Calculated properties

Crystal  System  Functional  Remark  Result
H-transfer step from adsorbed CHCH2OH to the Ir(111) surface, CHCH2OH* → CCH2OH* + H*  -  r²SCAN+rVV10//rev-vdW-DF2  the same calculation in rev-vdW-DF2 missed its lab check  energy barrier for the surface reaction from the adsorbed initial state 0.36 eV
gas-phase dissociative ionization e⁻ + SiMe3(dmp) → SiMe2(dmp)⁺ + CH3 + 2 e⁻  dmp: 3-dimethylaminopropyl  r²SCAN-D4//ωB97X-D3(BJ)  not checked against measurements  reaction threshold energy from thermochemistry at 0 K 7.35 eV